First-principles data

Calculations on the (110) face of Ti4PdS8 (I-4m2) (9.9 Å film) with TM (remark: doubtful: it includes the strain energy of another functional's geometry) yield a surface energy of 0.44 J/m². Calculations on a neutral vacant nitrogen site (Va_{N}) (site 3 of 3) in TaW4N5 (P-6m2) (40-atom cell, from the pure elements) with r2SCAN meta-GGA (remark: doubtful) yield an E_f of -0.22 eV. Calculations on TiRhCu4 (F-43m) with DFT (PBEsol) yield an average DOS within approximately ±0.4 eV of the Fermi level of 0.644 states/eV per atom. With DFT-LDA, we obtain for the (11-20) face of Nb4AlC2P (P-6m2) (4.8 Å film) (remark: doubtful: it includes the strain energy of another functional's geometry) a surface energy of 2.89 J/m². With HSE06 hybrid DFT, we obtain for Te substituting for Cl in LiAgCl2 (P-4m2) (1 in 16) a calculated largest energy gap near the Fermi level of 1.709 eV, a calculated ε(lowest unoccupied) − ε(highest occupied) of 1.428 eV, a net spin magnetization integrated over the cell of 1 μB and a largest local magnetic moment (spin contribution) of 0.425 μB. Calculations on a neutral vacant selenium site (Va_{Se}) (site 1 of 3) in Mo4S4Se3Te (Cm) (24-atom cell) with PBEsol0 (remark: doubtful: the run may have ended in a false, metastable or unconverged electronic or spin state) yield a calculated ε(lowest unoccupied) − ε(highest occupied) of 0.000 eV, a net spin magnetization integrated over the cell of 0.500 μB and a largest local magnetic moment (spin contribution) of 0.366 μB. Calculations on the (10-10) face of Zr2Fe3Si (P63/mmc) (4.3 Å film) with DFT (PBEsol) yield a magnetic moment of 0.75 Bohr magnetons per atom. With DFT (PBEsol), we obtain for Ba8Zn4N4SbAs2P (Cm) an effective mass of electrons of 0.55 m_0. With optPBE-vdW, we obtain for Nb2Te3 (P21/m) an average DOS within approximately ±0.2 eV of the Fermi level of 0.523 states/eV per atom. With HISS, we obtain for the (110) surface of AuAg5 (P4/mmm) (8.2 Å film) (remark: doubtful: it includes the strain energy of another functional's geometry) a surface energy of 0.89 J/m². With SevenNet-0 (machine-learned potential), we obtain for Pd5Sn (Cmmm) a Voigt–Reuss–Hill shear modulus of 34.09 GPa, a Hill-averaged Young's modulus of 95.55 GPa, a Poisson's ratio ν_H in the Hill approximation of 0.401, a polycrystalline longitudinal elastic wave velocity v_l of 4.313 km/s, a polycrystalline transverse sound velocity of 1.751 km/s and an elastic-constant Debye temperature T_D of 233.3 K. Calculations on Fe8Al5ZnGe2 (Amm2) (close pair) with MACE-MPA-0 (machine-learned potential) (remark: doubtful: it relaxed to a cell whose proportions differ from the given one's by over 8%) yield a pair association energy (negative favors association) of -0.163 eV. With HSE06 hybrid DFT, we obtain for InAl4As3Sb2 (C2) a volume per atom of 26.2 Å3/atom. With LAK, we obtain for Hf4Ti2PdSb (Pm) (remark: doubtful: it includes the strain energy of another functional's geometry) an alloy formation enthalpy from the Pm-3 parent compounds Ti6PdSb and Hf6PdSb of 18.46 meV/atom. Calculations on a (001)-cut slab of Ba3Au2Ge4 (about 9 Å thick (on the ordered crystal's own axes), with Ca for the outermost Ba) with r2SCAN meta-GGA yield a workfunction of 3.92 eV. With HSEsol, we obtain for the (11-20) face of KTlI2 (R-3m) (12.3 Å film) a calculated E_gap of 3.49 eV.